Computed values

Mg2MnTeO6 in P1, spins parallel
functional: HSE06 hybrid DFT
theoretical VBM–CBM gap: 2.18 eV

Sc4Ag2MgAl in R-3m
functional: OFR2
theoretical VBM–CBM gap: 0.00 eV

Sn5SSe3Te in I4mm, at 0.5 GPa
functional: DFT (PBEsol)
theoretical VBM–CBM gap: 0.00 eV

ZrSnPtTe6 in Cm
functional: HSE06 hybrid DFT
theoretical VBM–CBM gap: 0.59 eV

C16H14IN3S2 in P1
functional: TASK
theoretical VBM–CBM gap: 3.24 eV

ordered WPtS1.5Se2.5 in Pm
functional: r²SCAN+rVV10
theoretical VBM–CBM gap: 0.00 eV

Bi3S4 in R-3m
functional: HISS
theoretical VBM–CBM gap: 0.00 eV

HgBe2Zn2STe4 in P1
functional: HSE06 hybrid DFT
theoretical VBM–CBM gap: 2.44 eV

CaMgPd2Si2 in P-3m1, +1% uniaxial strain along [11-20]
functional: optB88-vdW
theoretical VBM–CBM gap: 0.00 eV

pyrite-type SiN2, uniaxially strained by +1.2% along [001]
functional: HSE12
theoretical VBM–CBM gap: 7.27 eV

ScPb2TaO6 in P4/mcc
functional: HSE06 hybrid DFT
theoretical VBM–CBM gap: 3.17 eV

KScC2O6 in R-3
functional: MN15
theoretical VBM–CBM gap: 8.00 eV

Li2SrGeSe4 in I-42m
functional: evGW@r²SCAN
theoretical VBM–CBM gap: 3.07 eV

ordered Ti1.5Hf1.5C2 in P3m1
functional: DFT (PBEsol)
theoretical VBM–CBM gap: 0.00 eV

C8H4Cl2N2 in C2/c, at 2 GPa
functional: PBEsol0
theoretical VBM–CBM gap: 3.82 eV

ZrNi2Sb in P63/mmc
functional: r2SCAN meta-GGA
theoretical VBM–CBM gap: 0.00 eV